Co11PbSi4 (space group Pm-3m, #221); PBEsol (remark: doubtful: the cell and its end members may not have kept one structure); alloy formation enthalpy from the Pm-3m parent compounds Co11Si5 and Co11Pb5: 107.1 meV/atom